CH3C(C)C adsorbed on Ir(111); rev-vdW-DF2; d(C_ads–Ir_surf), shortest: 1.99 Å; maximum C–C bond distance in the adsorbate: 1.49 Å; C–H bond distance in the adsorbate: 1.10 Å
the gas-phase reaction Al(NMe2)2(OH) → Al(NMe2)(OH) + NMe2; a collision-limit estimate on ωB97M(2)//PBE0-D3(BJ) (remark: not checked against measurements); upper-limit estimate of log10(k<sub>∞</sub> / s⁻¹) at T = 200 °C: -22.3; upper-limit estimate of log10(k<sub>∞</sub> / s⁻¹) at T = 300 °C: -15.0; upper-limit estimate of log10(k<sub>∞</sub> / s⁻¹) at T = 400 °C: -9.9
Mo (110), bare, MoCl5 adsorbed on a full inhibitor layer of ethanethiol (bound by EtSH → C2H5S* + ½ H2; 5.9 per nm²), 1.54 nm² cell, gas at 10 Pa; transition-state theory on r2SCAN+rVV10 (remark: not checked against measurements; each molecule is taken to wait as the bound ion; the adsorbed precursor is ionized, so this holds only at about one per cell; with estimated vibrations); common logarithm of the fraction of sites occupied by the intact molecule at equilibrium at 400 °C, disregarding reactions: 0.0
gaseous TiCl2I, name: dichloroiodotitanium; CCSD(T)//ωB97X-D3(BJ) (remark: not checked against measurements); AEA: 2.18 eV